* MoNbN₂ [P3m1, trigonal], neutral molybdenum vacancy (site 2 of 2), 32-atom cell: r2SCAN meta-GGA density of states within about 0.4 eV of the Fermi energy 0.336 states/eV per atom
* Ti₂CN [Pmmn, orthorhombic]: optB88-vdW density of states within about 0.2 eV of the Fermi energy 0.290 states/eV per atom
* Ni₃CoSi₈ [Pmmm, orthorhombic], neutral silicon vacancy (next to 2 Co, 2 Ni and 6 Si), 24-atom cell: DFT (PBE) density of states within about 0.4 eV of the Fermi energy 0.267 states/eV per atom
* ordered Cs₀.₇₅Rb₀.₂₅H [Pm-3m, cubic]: DFT (PBEsol) conduction-band effective mass 0.47 m_0
* Mo₃KTe₃(0001) [P6₃/m, hexagonal], 4.6 Å film: DFT (PBE) EA 4.23 eV
* VHfO₄ [Cmmm, orthorhombic]: r2SCAN meta-GGA V/N 11.2 A^3/atom
* Al₂NiNb [I-4m2, tetragonal]: DFT (PBEsol) density of states within about 0.4 eV of the Fermi energy 0.813 states/eV per atom
* Li3LaBi2, (10-10) film, about 12 Å thick: DFT (PBEsol) E_vac − E_VBM 3.74 eV